Simulation summary

formula; symmetry; theory; result
YZr2Ni; P4mm; r2SCAN meta-GGA; "mean atoms-in-molecules (AIM) charge on Y 1.20 e; mean atoms-in-molecules (AIM) charge on Zr 0.21 e; mean atoms-in-molecules (AIM) charge on Ni -1.61 e"
Sr3Au2P4; C2/m; r2SCAN meta-GGA; "mean atoms-in-molecules (AIM) charge on Sr 1.43 e; mean atoms-in-molecules (AIM) charge on Au -0.66 e; mean atoms-in-molecules (AIM) charge on P -0.74 e"
Ag5Se2F2; C2/m, monoclinic; r2SCAN meta-GGA; "mean atoms-in-molecules (AIM) charge on Ag 0.47 e; mean atoms-in-molecules (AIM) charge on Se -0.42 e; mean atoms-in-molecules (AIM) charge on F -0.76 e"
ordered Mg0.5Zn0.5SiP2; I-4, tetragonal; r2SCAN meta-GGA; "mean atoms-in-molecules (AIM) charge on Mg 1.62 e; mean atoms-in-molecules (AIM) charge on Zn 0.68 e; mean atoms-in-molecules (AIM) charge on Si 2.12 e; mean atoms-in-molecules (AIM) charge on P -1.64 e"
NbPtZn; Immm, orthorhombic; r2SCAN meta-GGA; "mean atoms-in-molecules (AIM) charge on Nb 1.09 e; mean atoms-in-molecules (AIM) charge on Pt -1.22 e; mean atoms-in-molecules (AIM) charge on Zn 0.14 e"
LaPd7Cu5; Imm2, orthorhombic; r2SCAN meta-GGA; "mean atoms-in-molecules (AIM) charge on La 1.64 e; mean atoms-in-molecules (AIM) charge on Pd -0.30 e; mean atoms-in-molecules (AIM) charge on Cu 0.10 e"
C15H16N2O3; P-1; r²SCAN+rVV10; "mean atoms-in-molecules (AIM) charge on C 0.24 e; mean atoms-in-molecules (AIM) charge on H 0.18 e; mean atoms-in-molecules (AIM) charge on O -1.24 e; mean atoms-in-molecules (AIM) charge on N -1.36 e"
U6Co12Ge4C; Im-3m, cubic; r2SCAN meta-GGA; "mean atoms-in-molecules (AIM) charge on U 1.29 e; mean atoms-in-molecules (AIM) charge on Co -0.28 e; mean atoms-in-molecules (AIM) charge on Ge -0.66 e; mean atoms-in-molecules (AIM) charge on C -1.71 e"